compound & case & theory & semilocal ionisation energy [eV] & semilocal electron affinity [eV] & margin for making hydrogen at pH 7 without a hybrid [eV] & margin for making oxygen at pH 7 without a hybrid [eV] & limiting margin for splitting neutral water without a hybrid [eV] \\
\hline
popovite (Cu5O2(AsO4)2) & (110)-oriented surface, against: water & r2SCAN & 6.25 & 5.49 & -1.46 & 0.99 & -1.46 \\